compound & case & method & remark & result \\
\hline
gas-phase oxidative addition CoCp(CO) + SiH2Cl2 → Co(SiH2Cl)CpCl(CO) & - & ωB97M-V//ωB97X-D3(BJ) & this method missed its lab check on activation energies & H(TS) − H(separated reactants) at 298 K on the triplet (S = 1) surface 42.6 kJ mol⁻¹ \\
gas-phase reaction Hf(NEtMe)4 + H2S → Hf(NEtMe)3(SH) + HNEtMe & - & ωB97M(2)//PBE0-D3(BJ) & not checked against measurements; the barrier from the reactants' complex may be much higher & enthalpy of activation, ΔH‡, at T = 298 K for a single step, with separated reactants as the zero of enthalpy 4.8 kJ mol⁻¹ \\
gas-phase reaction Mo(CO)5 + Si(OH)(NH2)3 → MoH(OSi(NH2)3)(CO)5 & second reactant: a molecular model of a silanol on nitride; surface modeled: silicon nitride & ωB97M-V//ωB97X-D3(BJ) & not checked against measurements & activation enthalpy ΔH‡ at 298 K for the singlet pathway from isolated reactants 76.6 kJ mol⁻¹ \\
gas-phase ligand exchange MoO2(acac)2 + AlH3 → MoH(O)2(acac) + AlH2(acac) & acac: acetylacetonate & PW6B95-D3(BJ)//ωB97X-D3(BJ) & not checked against measurements & activation enthalpy ΔH‡ at 298 K for the singlet pathway from isolated reactants -73.7 kJ mol⁻¹ \\
gas-phase oxidative addition Ru(PhEt) + H2O → RuH(PhEt)(OH) & PhEt: ethylbenzene & r2SCAN-D4//ωB97X-D3(BJ) (ωB97X-V for some structures) & the same calculation in ωB97M-V missed its lab check on activation energies & H(TS) − H(separated reactants) at 298 K on the triplet (S = 1) surface -4.4 kJ mol⁻¹ \\
gas-phase reaction MoF6 + Si(NH2)4 → Mo(NH2)F5 + SiF(NH2)3 & second reactant: a molecular model of an amino group; surface modeled: silicon nitride & r2SCAN-D4//ωB97X-D3(BJ) & not checked against measurements & activation enthalpy ΔH‡ at 298 K for the singlet pathway from isolated reactants 14.3 kJ mol⁻¹ \\
gas-phase proton-transfer reaction GeH4 + CH3OH → GeH3OCH3 + H2 & - & PW6B95-D3(BJ)//ωB97X-D3(BJ) & the same calculation in ωB97M-V missed its lab check on activation energies & activation enthalpy ΔH‡ at 298 K for the singlet pathway from isolated reactants 174.0 kJ mol⁻¹ \\
gas-phase reaction HfCpCl3 + SiH3OH → Hf(OSiH3)Cl3 + CpH & second reactant: a molecular model of a lone silanol, in its smallest model; surface modeled: silica & ωB97M-V//ωB97X-D3(BJ) & not checked against measurements & activation enthalpy ΔH‡ at 298 K for the singlet pathway from isolated reactants 66.8 kJ mol⁻¹ \\
gas-phase reaction SiMe2(NMe2)2 + NH3 → SiMe(NH2)(NMe2)2 + CH4 & - & PBE0-D3(BJ) & not checked against measurements; the barrier from the reactants' complex may be much higher & enthalpy of activation, ΔH‡, at T = 298 K for a single step, with separated reactants as the zero of enthalpy 207.3 kJ mol⁻¹; activation entropy ΔS‡ at 298 K and 1 bar, elementary step, referenced to the isolated reactants -162 J/(mol K) \\
gas-phase reaction InCp + NH3 → In(NH2) + CpH & - & CCSD(T)//PBE0-D3(BJ) & not checked against measurements; the saddle lies below the separated products; the barrier from the reactants' complex may be much higher & enthalpy of activation, ΔH‡, at T = 298 K for a single step, with separated reactants as the zero of enthalpy 113.3 kJ mol⁻¹ \\
gas-phase reaction Nb(NtBu)H(NEt2)2 → Nb(NtBu)(NEt2) + HNEt2 & - & PBE0-D3(BJ) & not checked against measurements; the saddle lies below the separated products; the products need a change of spin & single-step barrier height in enthalpy at 298 K 213.3 kJ mol⁻¹; ΔS^‡ for one step at 298 K, 1 bar 3 J/(mol K) \\
gas-phase protolysis Ni(CH2CHCH2)Cp + CH3OH → Ni(CH3O)Cp + CH3CHCH2 & - & r2SCAN-D4//ωB97X-D3(BJ) & the same calculation in ωB97M-V missed its lab check on activation energies & H(TS) − H(separated reactants) at 298 K on the triplet (S = 1) surface 73.2 kJ mol⁻¹ \\
gas-phase reaction Si(CH3)2(N(CH3)2)2 + Si(OH)(CH3)(OSiH3)2 → Si(CH3)(OSiH3)2(OSi(CH3)2(N(CH3)2)) + HN(CH3)2 & second reactant: a molecular model of a silanol beside a methyl; surface modeled: a low-k organosilicate & r2SCAN-D4//ωB97X-D3(BJ) & not checked against measurements; part of the path wasn't followed, so the barrier may be higher & activation enthalpy ΔH‡ at 298 K for the singlet pathway from isolated reactants 25.7 kJ mol⁻¹ \\
gas-phase reaction Rh(thd)(CO)2 + H2 → RhH(CO)2 + Hthd & thd: 2,2,6,6-tetramethyl-3,5-heptanedionato & ωB97M(2)//ωB97M-V & not checked against measurements; the saddle lies below the separated products; oxidative addition wasn't searched & enthalpy of activation, ΔH‡, at T = 298 K for a single step, with separated reactants as the zero of enthalpy 127.0 kJ mol⁻¹ \\
gas-phase reaction AlHI2 → AlI + HI & - & PBE0-D3(BJ) & the same calculation in ωB97M-V missed its lab check on main-group barriers & activation enthalpy of an individual reaction step at 298 K 225.5 kJ mol⁻¹; activation entropy ΔS‡ at 298 K, 1 bar, one step 11 J/(mol K) \\
the gas-phase reaction Al(C2H5)I2 → AlHI2 + C2H4 & - & RPBE//PBE0-D3(BJ) & the same calculation in ωB97M-V missed its lab check on main-group barriers & activation enthalpy of an individual reaction step at 298 K 135.4 kJ mol⁻¹ \\
reaction of ZnCl2 with SiH4 to form Zn(SiH3)Cl and HCl in the gas phase & - & PBE0-D3(BJ)//ωB97X-D3(BJ) & not checked against measurements & activation enthalpy ΔH‡ at 298 K for the singlet pathway from isolated reactants 131.2 kJ mol⁻¹ \\
gas-phase reaction BiEt3 + H2O → BiEt2(OH) + C2H6 & - & ωB97M(2)//PBE0-D3(BJ) & not checked against measurements; the barrier from the reactants' complex may be much higher & enthalpy of activation, ΔH‡, at T = 298 K for a single step, with separated reactants as the zero of enthalpy 164.0 kJ mol⁻¹ \\
gas-phase oxidative addition NbCp(CO)3 + Si2H6 → Nb(SiH3)2Cp(CO)3 & - & PW6B95-D3(BJ)//ωB97X-D3(BJ) & the same calculation in ωB97M-V missed its lab check on activation energies & activation enthalpy ΔH‡ at 298 K for the singlet pathway from isolated reactants -35.1 kJ mol⁻¹ \\
the gas-phase reaction SiCl3N(CH3)2 → CH3NCH2 + SiHCl3 & - & RPBE//PBE0-D3(BJ) & the same calculation in ωB97M-V missed its lab check on main-group barriers & activation enthalpy of an individual reaction step at 298 K 284.0 kJ mol⁻¹ \\
gas-phase proton-transfer reaction TiCl4 + N2H4 → Ti(NH2NH)Cl3 + HCl & - & PBE0-D3(BJ)//ωB97X-D3(BJ) & the same calculation in ωB97M-V missed its lab check on activation energies; the saddle lies below the separated products & activation enthalpy ΔH‡ at 298 K for the singlet pathway from isolated reactants -1.1 kJ mol⁻¹ \\
gas-phase reaction AlEt2Cl + NH3 → AlEtCl(NH2) + C2H6 & - & r2SCAN-D4//PBE0-D3(BJ) & not checked against measurements; the barrier from the reactants' complex may be much higher & enthalpy of activation, ΔH‡, at T = 298 K for a single step, with separated reactants as the zero of enthalpy -7.6 kJ mol⁻¹ \\
gas-phase reaction Y(OMe)3 → YH(OMe)2 + HCHO & - & ωB97M(2)//PBE0-D3(BJ) & not checked against measurements; the saddle lies below the separated products & single-step barrier height in enthalpy at 298 K 180.0 kJ mol⁻¹ \\
gas-phase reaction Si(tBu)Cl3 → SiHCl3 + Me2C=CH2 & - & ωB97M-V//PBE0-D3(BJ) & not checked against measurements & single-step barrier height in enthalpy at 298 K 339.1 kJ mol⁻¹; Gibbs activation energy of the one-step reaction at 298 K and 1 bar 338 kJ mol⁻¹; Gibbs activation energy of the one-step reaction at 500 K and 1 bar 338 kJ mol⁻¹; Gibbs activation energy of the one-step reaction at 700 K and 1 bar 339 kJ mol⁻¹ \\
reaction of InF3 with Si2H6 to form In(SiH3)F2 and SiH3F in the gas phase & - & PW6B95-D3(BJ)//ωB97X-D3(BJ) & not checked against measurements & activation enthalpy ΔH‡ at 298 K for the singlet pathway from isolated reactants 2.7 kJ mol⁻¹ \\
the gas-phase reaction MoCl5 + SiH(OSiH3)3 → MoHCl4 + SiCl(OSiH3)3 & second reactant: a molecular model of a hydride; surface modeled: silica & PW6B95-D3(BJ)//ωB97X-D3(BJ) & not checked against measurements & 298 K activation enthalpy for the doublet channel measured from the separated-reactant asymptote 18.2 kJ mol⁻¹ \\
gas-phase reaction CH3C(O)OH + Si(NH2)4 → NH3 + Si(NH2)3(OC(O)(CH3)) & second reactant: a molecular model of an amino group; surface modeled: silicon nitride & PW6B95-D3(BJ)//ωB97X-D3(BJ) & not checked against measurements & activation enthalpy ΔH‡ at 298 K for the singlet pathway from isolated reactants -16.3 kJ mol⁻¹ \\
gas-phase reaction AsH2(tBu) + NH3 → AsH2(NH2) + isobutane & - & ωB97M(2)//PBE0-D3(BJ) & not checked against measurements; the barrier from the reactants' complex may be much higher & enthalpy of activation, ΔH‡, at T = 298 K for a single step, with separated reactants as the zero of enthalpy 273.1 kJ mol⁻¹ \\
gas-phase reaction SiCl2(CH3)2 → SiCl(CH2)(CH3) + HCl & - & RPBE//PBE0-D3(BJ) & the same calculation in ωB97M-V missed its lab check on main-group barriers; the saddle lies below the separated products & activation enthalpy of an individual reaction step at 298 K 285.8 kJ mol⁻¹ \\
the gas-phase reaction Hdmap → CH3N(CH3)CH2CHCH2 + H2O & Hdmap: 1-dimethylamino-2-propanol & ωB97M(2)//PBE0-D3(BJ) & the same calculation in ωB97M-V missed its lab check on main-group barriers & activation enthalpy of an individual reaction step at 298 K 275.4 kJ mol⁻¹ \\
gas-phase reaction W(OEt)6 + NH3 → W(NH2)(OEt)5 + EtOH & - & ωB97M-V//PBE0-D3(BJ) & not checked against measurements; the barrier from the reactants' complex may be much higher & enthalpy of activation, ΔH‡, at T = 298 K for a single step, with separated reactants as the zero of enthalpy 102.9 kJ mol⁻¹; ΔG‡ (298 K, 1 bar), one step, relative to separated reactants 155 kJ mol⁻¹; ΔG‡ (500 K, 1 bar), one step, relative to separated reactants 189 kJ mol⁻¹; ΔG‡ (700 K, 1 bar), one step, relative to separated reactants 222 kJ mol⁻¹ \\
gas-phase reaction SiH2(NHtBu)2 → Si(NHtBu)2 + H2 & - & ωB97M-V//PBE0-D3(BJ) & this method missed its lab check & single-step barrier height in enthalpy at 298 K 292.6 kJ mol⁻¹; Gibbs activation energy of the one-step reaction at 298 K and 1 bar 293 kJ mol⁻¹; Gibbs activation energy of the one-step reaction at 500 K and 1 bar 293 kJ mol⁻¹; Gibbs activation energy of the one-step reaction at 700 K and 1 bar 293 kJ mol⁻¹ \\